Calculations on CoV7 [No. 139] with MACE-MPA-0 (machine-learned potential) yield a stiffness matrix element C44 of 45.78 GPa, a ν_VRH of 0.378, an aggregate compressional wave velocity V_P of 6.457 km s⁻¹, an aggregate shear-wave velocity V_S of 2.857 km s⁻¹ and a θ_D^el of 408.6 K.